Simulation summary

an extra Cu atom in amorphous La2Hf2O7, charge 0, mean over cells' lowest sites; HSE06 on r²SCAN geometries (remark: not checked against measurements; a learned potential made the glass; charge or spin leaves the guest in some cells); E_sol vs. isolated Cu atom -0.71 eV
an extra Al atom in amorphous Ta75Si25, relaxed from the largest voids, mean over sites; PBEsol on r²SCAN geometries (remark: not checked against measurements; a learned potential made the glass); dissolution energy relative to bulk Al 1.00 eV
Pt (space group Fm-3m), interstitial N, most stable site, N next to 4 Pt, N taken from NH3 with release of H2; DFT (r2SCAN) (remark: this method missed its lab check on heats of solution; run without spin, though r2SCAN would give the crystal moments); solution energy without ZPE correction 2.96 eV; dissolution energy including zero-point vibrational energy 2.57 eV
Mo3Al (space group Pm-3n, #223), one F atom captured by the Al monovacancy, F uptake from HF with H2 evolution, at a site bordered by 5 Mo, counting the cost of creating the vacancy by moving one Al to its elemental phase; DFT (r2SCAN) (remark: not checked against measurements); solution energy without ZPE correction 5.10 eV; dissolution energy including zero-point vibrational energy 5.05 eV